{"compound": "TaIrO4", "space_group": "C2/m", "system": "neutral Ta vacancy, 48-atom cell", "method": "LDA", "remark": "doubtful: the moment doesn't fit the electron count, so bands are partly filled on this k-mesh", "total spin moment ms of the cell [Bohr magnetons]": 2.273, "maximum spin magnetic moment on a single atom [Bohr magnetons]": 0.790}
{"compound": "σ-Ni2P2O7", "space_group": "P21/c", "system": "neutral O vacancy (site 1 of 4), 44-atom cell", "method": "r2SCAN", "remark": "not the ground state", "total spin moment ms of the cell [Bohr magnetons]": 16, "maximum spin magnetic moment on a single atom [Bohr magnetons]": 1.732}